When AbC/BcA-stacked PtSSe over HfS2 (S, Pt and Se planes from the bottom up) (site order bottom to top, uppercase = anion, coherently strained layers) is calculated with DFT-LDA (remark: not checked against measurements), the relative stacking energy (AbC AbC taken as zero) is 41.80 meV per unit cell, the spacing of the atomic planes bounding the van der Waals gap is 2.894 Å, the electrostatic potential difference (vacuum above minus vacuum below) is 657.5 mV, the interlayer shear mode (SM) frequency for rigid layers is 11.8 cm^-1 and the rigid-layer breathing mode frequency is 29.8 cm^-1.
We ran HSE06-D3(BJ) on r2SCAN+rVV10 geometries on a bilayer of ZrSSe (Se-Zr-S from the bottom) on PtSe2 in AbC CaB stacking (sites lettered from the bottom, anions in capitals, strained to a common lattice) (remark: not checked against measurements; sensitive to the layer spacing, which this method didn't relax) and found that its relative stacking energy (AbC AbC taken as zero) is 170.23 meV per unit cell.